DFT results

WC run on w-BN (P6₃mc, no. 186), C replacing N (C_{N}), 12.5% C finished: computed widest gap near the Fermi level = 3.938 eV, computed gap between filled and empty levels = 0.000 eV [observed: undoped BN (hexagonal, P63/mmc): band gap 6.4 eV (approximate)]
r²SCAN+SOC run on CuAl2-type RhZr₂, (101) surface plane, 6.3 Å film finished: work function = 3.8 eV
PBE+D3(BJ) run on SSeV (P3m1, no. 156), two-dimensional structure, 2 layers finished: density of states within about 0.2 eV of the Fermi level = 0.762 states/eV per atom
PBE run on simple cubic Ge (Pm3̄m, no. 221) finished: density of states within about 0.4 eV of the Fermi level = 0.460 states/eV per atom
rev-vdW-DF2 run on HfO2 (P42/nmc), (100) surface, 5.4 Å film finished: electron affinity = 2.3 eV [observed: HfO2 (phase not stated): electron affinity 2.7 eV]
PBE run on ordered Al₀.₅Ga₀.₅N (R3̄m, no. 166), (101̄0) surface plane, 5.1 Å film finished: surface energy = 2.0 J/m²
PBEsol run on wurtzite AlP, (101̄0) surface plane, 16.7 Å film finished: ionization potential = 5.7 eV
PBEsol run on L21 AlNbRu₂, Hg replacing Al (Hg_{Al}), 1 in 8 finished: density of states within about 0.4 eV of the Fermi level = 0.264 states/eV per atom